Computed values

Crystal  Symmetry  System  Theory  Remark  Energy relative to the Cm order with 82% unlike pairs [meV/atom]
Ag$_{2}$Cu$_{2}$Ir$_{2}$Ni  No. 1  ordering with P1 symmetry, 46% of pairs unlike  r2SCAN+rVV10  doubtful: it includes the strain energy of another functional's geometry  -107.1